We ran r2SCAN+rVV10 on reconstructed hydroxylated tetragonal SrTiO3(001) with SrO termination, μ2-OH bridging two Sr plus lattice OH, after substitution of 6.6 OH/nm² by Cl (1.21 nm² cell) (remark: a rebuilt layer, which a real surface needn't reach; from a provisional projection) and found that its avg. ICOHP (Sr–O back bonds, intact), before modification, surface Sr binding 3 added Cl is -0.68 eV and its mean ICOHP of the intact Sr–O back bonds after modification, for surface Sr bonded to 3 added Cl is -0.69 eV.